Calculated properties

- gaseous CF2=CH, name: 2,2-difluorovinyl radical: G0W0@ωB97X-D3(BJ)//ωB97X-D3(BJ) (remark: not checked against measurements) BE of occupied level 1 (levels counted from the highest, degeneracies grouped) 10.7 eV, BE of occupied level 2 (levels counted from the highest, degeneracies grouped) 11.2 eV, BE of occupied level 3 (levels counted from the highest, degeneracies grouped) 11.4 eV, BE of occupied level 4 (levels counted from the highest, degeneracies grouped) 15.9 eV, BE of occupied level 5 (levels counted from the highest, degeneracies grouped) 16.3 eV, BE of occupied level 6 (levels counted from the highest, degeneracies grouped) 16.4 eV
- zircon-type HfSiO4, Fe_Hf, charge 0, spin 3, about C1 symmetry, nucleus: O with 1 Si at 1.64 Å, 1 Fe at 2.11 Å and 1 Hf at 2.24 Å, 2.11 Å from the atom with the most spin: DD-PBE0 on HSE06 geometries (remark: the ground state is unsure) ¹⁷O Fermi contact term -11.4 MHz, electron–nuclear dipolar coupling constant T for ¹⁷O (A∥ = A_iso + 2T) -1.36 MHz, nuclear quadrupole coupling constant of ¹⁷O 4.07 MHz, spin density integrated over the atom's Voronoi cell 0.088 electrons